First-principles data

Task: estimate the r2SCAN+rVV10 result for the reaction Si2Cl6(g) + H* → SiCl3* + SiHCl3(g) (exchange with a surface group; the two bonds swap partners) at a surface Ge atom on hydrogen-covered germanium (110) surface (1.36 nm² cell).
Answer: Si-Ge internuclear distance across the new bond in the optimized product structure 2.39 Å